Calculated properties

amorphous HfO2 on amorphous InGaZn4O7, added N atom (bonded to 1 H at 1.02 Å, 1 Ga at 1.91 Å, 1 Zn at 2.02 Å and 1 Hf at 2.16 Å; 0.7 Å into the amorphous InGaZn4O7 from the interface) at an O vacancy with added NH (charge 0; 1.2 Å into the amorphous InGaZn4O7 from the interface) in a stack / HSE06 (remark: one small model of the interface) / intrinsic-atomic-orbital (IAO) charge of N (ground state) -1.06 e
the gas-phase dissociation Ga(NMe2)⁺ → Ga + NMe2⁺ / ωB97M-V//ωB97X-D3(BJ) (remark: not checked against measurements; a ground state's spin is unsure; the ion is taken intact, though it has a lower isomer) / dissociation energy at 0 K 4.52 eV
elementary step Co(cyclo[CCHCHCHCH])(ads) → Co(ads) + cyclo[CCHCHCHCH](ads) on the Co(0001) surface / RPBE//rev-vdW-DF2 (remark: the saddle has no imaginary mode on a rigid slab) / activation barrier from the adsorbed reactant 0.74 eV
gaseous GeH3(NCO)⁻, doublet, anion of: (isocyanato)germane / ωB97X-D3(BJ) / largest H-Ge-N angle 160 degrees
gas-phase dissociative ionization e⁻ + AlCl2(OtBu) → AlCl2 + OtBu⁺ (rearranged) + 2 e⁻ / B2GP-PLYP-D3(BJ)//ωB97X-D3(BJ) (remark: not checked against measurements) / thermochemical threshold energy at 0 K 10.81 eV
borophosphosilicate glass with three B and two P to 14 Si (modelled as Si28B6P4O75), reaction B-O + H2O → B-OH + H-O of one molecule with one B-O bond, at one 1.37 Å bond picked as typical, with the attacked B bonded to 3 O, and the leaving O to 1 B and 1 Si at an angle of 138° to the bond / rev-vdW-DF2 on r²SCAN+rVV10 geometries (remark: barely checked against measurements; the glass is a bond-switching model; probably about 0.2 eV too low, to judge by coupled cluster on molecules) / transition-state energy (relative to the free gas and the empty glass) 0.83 eV / activation barrier (from the molecule's lowest state beside the bond) 1.28 eV
zinc blende Al0.75Sc0.25N with O on 12.5% of the anion sites and compensating vacancies on 4.17% of the cation sites, stress-free, one quasi-random Al34Sc12N42O6 cell / PBEsol (remark: not checked against measurements) / energy relative to the wurtzite phase 105.4 meV per formula unit
amorphous Al2O3 between Mo(110) electrodes, Mo atom (bonded to 1 O at 2.41 Å and 10 Mo at 2.60 to 3.25 Å; in the electrode's outer plane) in a stack / r2SCAN (remark: one small model of the interface; the stack has a lower, rebuilt form) / Bader charge of Mo (ground state) 0.20 e
amorphous InGaZnO4, O atom (bonded to 1 Ga and 2 Zn; 3.93 Å from the defect) at an O vacancy (charge +2; the missing O was bonded to 3 In and 1 Ga; nearest metals Ga at 2.1 Å, In at 2.3 Å, In at 2.4 Å, In at 2.5 Å and Zn at 3.1 Å) / HSE06 on r²SCAN geometries (remark: such values missed their lab check; a learned potential made the glass; includes a lasting rearrangement of the glass) / quadrupole coupling C_Q of ¹⁷O -2.73 MHz
(101) face of alpha-cristobalite SiO2 with 2.4 O-bound trimethylsilyl groups and 2.4 OH groups per square nanometre, C atom (in C6H10; bonded to 3 H and C; one of 2 alike) of reacted 3-hexyne (turned into C7H13 (with CH3 from the slab, on Si)), coverage = 0.61/nm2 / r²SCAN ΔSCF on r²SCAN+rVV10 geometries (remark: not checked against measurements; one of several forms of this termination; other products may be lower) / core-level C 1s binding-energy shift (relative to C bonded to 3 H and C in gaseous hexyne) -1.46 eV / initial-state part of the C 1s shift (relative to C bonded to 3 H and C in gaseous hexyne) -0.40 eV / final-state (screening) part of the C 1s shift (relative to C bonded to 3 H and C in gaseous hexyne) -1.06 eV
BaMo3Se3 [P6_3/m], geometry optimized at the r²SCAN level / HSE06 + Boltzmann transport with a constant mean free path (remark: not checked against measurements) / transverse orbital magnetoresistance Δρ/ρ (averaged over three axes, with field times mean free path at 100 T nm) 2.2 % / transverse orbital magnetoresistance Δρ/ρ (averaged over three axes, with field times mean free path at 1000 T nm) 86 % / longitudinal orbital magnetoresistance Δρ/ρ (averaged over three axes, with field times mean free path at 100 T nm) 0.69 % / longitudinal orbital magnetoresistance Δρ/ρ (averaged over three axes, with field times mean free path at 1000 T nm) 19 %
reaction Ru(C2H5)Cp(CO)* → Ru(C2H5)(CO)* + (Cp)* on Ru(0001) / RPBE//rev-vdW-DF2 (remark: DFT didn't follow the whole path) / activation barrier from the adsorbed reactant 0.68 eV
S substituting for Al at the Al3Sc(111)/N-terminated WC-type TaN(0001) coincidence interface, 0.87 nm² of interface per solute atom, surface cell ratio 1:4, relative rotation 0°, residual TaN strain -1.6% / -1.6% / r2SCAN (remark: not checked against measurements; an idealized interface, with no sites tried inside the TaN) / segregation energy from a substitutional site in bulk Al3Sc (negative if bound) (most stable site) -0.68 eV
amorphous In-Ga-Zn-O (In:Ga:Zn = 5:1:3), In atom (bonded to 6 O at 2.09 to 2.35 Å), defect-free, melt-quenched sample 4 / r²SCAN with semicore states (remark: such values missed their lab check, which had only other elements; a learned potential made the glass) / quadrupole coupling C_Q of ¹¹⁵In -126 MHz
Ni5Ge3 [C2/c], r2SCAN-relaxed structure, c < b < a / r²SCAN + Boltzmann transport with a constant mean free path (remark: this method missed its lab check; the bands' parts of the mean Hall coefficient nearly cancel, so unequal scattering could change even its sign) / ordinary weak-field Hall coefficient at 295 K (negative if electron-like) (averaged over directions) 0.489 ×10⁻¹⁰ m³/C
TiN(111), with a full layer of NH in the places of the next N, reaction N-H* + InMe3 → N-InMe2* + CH4 (first ligand exchange), 0.93 nm² cell / transition-state theory on r²SCAN+rVV10 (remark: this method missed its lab check on barriers) / log10 of the rate constant of crossing the barrier in s⁻¹ (from the adsorbed state, 100 °C) 3.3 / log10 of the rate constant of crossing the barrier in s⁻¹ (from the adsorbed state, 200 °C) 5.3 / log10 of the rate constant of crossing the barrier in s⁻¹ (from the adsorbed state, 300 °C) 6.6 / log10 of the rate constant of crossing the barrier in s⁻¹ (from the adsorbed state, 400 °C) 7.5